Formula, Symmetry, System, Functional, Defect formation energy [eV]
Zn3Cd2MgO6, C2, "neutral Zn vacancy (V_Zn) (site 1 of 2), 36-atom supercell, elemental reference states", PET-OMat-S (machine-learned potential), 5.5